Simulation summary

[DFT (r2SCAN)] amorphous phase of In-Ga-Zn-O with 1:4:1 cation stoichiometry, Ga atom (bonded to 5 O; 3.66 Å from the defect) at interstitial H (charge +1; as a hydroxyl; nearest metals Ga at 2.4 Å, Ga at 2.4 Å, Ga at 2.7 Å, In at 3.1 Å and Ga at 3.1 Å) (remark: not checked against measurements; a learned potential made the glass; without the cell's charged background, about 0.2 eV higher per unit of positive charge; with the core hole its sign may differ): initial-state Ga 1s binding-energy shift (relative to its element's mean in the defect-free film) = 0.07 eV, initial-state Ga 1s binding-energy shift (relative to the same atom without the defect) = 0.19 eV
[rev-vdW-DF2] bare Co(0001) substrate, ordered monolayer of the phosphonic acid C12H24F3O3P (R-PO(OH)2 → RPO3H* + ½ H2, R = 12,12,12-trifluorododecyl), 3.81 molecules per nm², 1 per cell (remark: this kind of calculation missed its lab check): monolayer thickness (from the uncoated surface's top atom to the molecules', not counting H) = 13.8 Å
[DFT (r2SCAN)] Cd1 Te1 [F-43m, #216], in shear on (110) along [1-10], other stresses relaxed: volume change (at 42% shear strain) = -7.3 %, volume change (at 45.5% shear strain) = -8.5 %
[harmonic transition-state theory on rev-vdW-DF2] decomposition of CH3CH(CH2)NC(CH2)NCH(CH3)CH3* into CH3CH(CH3)NC(CH2)NCH(CH2)CH2* and H* over Ni/Si-terminated NiSi(010) (lattice constants ordered b < a < c) (remark: this method missed its lab check on barriers): log10 of the backward rate constant in s⁻¹ (300 °C, per site at unit coverages) = 7.6
[rev-vdW-DF2] inward hopping of N atoms at the CoSi(100) surface with Co/Si termination, the most weakly bound atom of an adsorbed layer of 5.1 N atoms/nm² (4 per cell), with the others left on the surface, from its most stable site up to 2.15 Å deep to that 2.15 to 4.3 Å deep (remark: not checked against measurements; magnetic, but relaxed without spin; the saddle leads to a state with another adatom moved): overall barrier (without zero-point energy) = 2.63 eV, zero-point correction to the barrier = -0.03 eV, rate prefactor (300 °C) = 8.6e+12 s⁻¹
[transition-state theory on r²SCAN+rVV10] isolated silver adatom on the (111) surface of aluminum subjected to 1.5% tensile biaxial strain (remark: not checked against measurements): rate per path of hopping in the easiest direction (25 °C) = 6.6e+10 s⁻¹
[DFT (r2SCAN)] amorphous phase of In-Ga-Zn-O with 1:1:2 cation stoichiometry, In atom (with a share of the trapped electrons; neighbours O at 2.12, 2.16, 2.30 and 2.32 Å; nearest metal Ga at 2.66 Å; 1.63 Å from the defect) at an O vacancy holding one H (charge -1; as H on metal; the missing O was bonded to 1 In, 1 Ga and 2 Zn; nearest metals In at 1.6 Å, Ga at 1.6 Å, Zn at 2.5 Å, Ga at 2.9 Å and Zn at 2.9 Å) (remark: such values missed their lab check, which had only other elements; a learned potential made the glass; metals trap two of the electrons, and in HSE06 such forms are almost never as stable as charge +1; the sign means little, as η is near 1): quadrupole coupling C_Q of ¹¹⁵In = 196 MHz, field-gradient asymmetry η = 0.82
[rev-vdW-DF2//r²SCAN+rVV10] Si0.5Ge0.5(100)-p(2×2) buckled dimers + 13.1 Br/nm² (adsorbed on the bare surface), removal of one surface atom as GeBr2(g), 1.23 nm² cell (remark: not checked against measurements; a rebuilt layer, which a real surface needn't reach; an upper bound; one random arrangement of the alloy): removal energy (at the easiest site found, with any ligands taken from the surface) = 0.90 eV